Computed values

* bare, unpassivated (1̄11) surface of the monoclinic polymorph of HfO₂, Cl atom (bonded to 2 Hf of the surface) of reacted PCl3 (split into Cl2P (on Hf and O) and Cl (on Hf)), coverage 0.76 per nm²: HSE06 ΔSCF on r²SCAN+rVV10 geometries (remark: its lab check passed, but had no case like this; other products may be lower) E_B(Cl 2p3/2) (adsorbate-free surface E_vac = 0, calibrated to one experimental line) 203.50 eV